1. near-interface V_C at the polar faces of 4H-SiC under nitrided SiO2, 5.8 Å into the 4H-SiC from interface 2, the C face, (000-1), of 4H-SiC against nitrided SiO2, at a site bonded to 4 Si: TASK (remark: one site in one model; a metastable level in HSE06; the same calculation in HSE06 missed its lab check) transition level above valence band of 4H-SiC (0/-1) 2.53 eV, transition level above valence band of 4H-SiC (-1/-2) 2.36 eV